First-principles data

| Compound | Case | Method | Remark | Transition-state level on the energy profile, with the gas-phase reactant as zero [eV] |
|---|---|---|---|---|
| the reaction CH3CH(CH3)OH* → CH3CH(CH2)OH* + H* on Ru(0001) precovered with 1.3 dmbd per nm² | 1.59 nm² cell, dmbd: 2,3-dimethylbutadiene | r²SCAN+rVV10//rev-vdW-DF2 | the same calculation in rev-vdW-DF2 missed its lab check on clean surfaces' barriers; any barrier to entering the layer is left out | -0.23 |
| bond-breaking step CH3CH(CH3)OH* → CH3CH(CH2)OH* + hydrogen adatom on molybdenum (110) with a preadsorbed C6H6 density of 1.7 nm⁻² | in-plane cell area 1.75 nm² | rev-vdW-DF2 | this method missed its lab check on clean surfaces' barriers; any barrier to entering the layer is left out | 0.11 |